First-principles data

PBEsol predicts that Ca2PdO4 (Cmmm) has a highest Γ-point phonon frequency of the simulation cell of 530.4 cm-1.

r2SCAN+SOC predicts that In$_{2}$AlP$_{2}$Sb (P3m1, trigonal) has a V/N of 26.8 Å3/atom.